| formula | space group | system | theory | result |
|---|---|---|---|---|
| Fr2NaLiSe2 | P-4m2 | +3% uniaxial strain along [100] | HSE06 hybrid DFT | lowest photon energy hν with α ≥ 10 μm⁻¹ 3.861 eV; R(589 nm) 13.06 %; 589 nm refractive index 2.132; k at 589 nm 0.000; 193 nm refractive index 1.689; k at 193 nm 1.492 |
| SbTeSe3 | P2_1/m | P = 4.5 GPa | OFR2 | electronic DOS in a window of about ±0.2 eV centered on the Fermi energy 0.159 states/eV per atom |
| Cd4OS3 | Pmn21 | -3% uniaxial strain along [100] | DFT (PBEsol) | electron effective mass m* 0.09 m_0 |
| L12 YAl3 | Pm-3m | - | WC | electronic DOS in a window of about ±0.2 eV centered on the Fermi energy 0.316 states/eV per atom; average Fermi velocity 7.878 10⁵ m/s |
| L12 TiCo3 | - | (110) in-plane biaxial strain of +3% | DFT-LDA | net magnetic moment μ 0.1 μB/atom |
| Sn3Ge2SiN8 | R3m | - | DFT-LDA | calculated Eg (direct) 0.731 eV |
| SrNbF6 | Fm-3m | uniaxially strained by -3.6% along [110] | r2SCAN meta-GGA | volume per atom 21 Å^3/atom |
| ordered Hg0.2Mg0.4Zn0.4S0.2Te0.8 | P1 | - | r2SCAN meta-GGA | mh* (harmonic average over directions) 0.350 m_0 |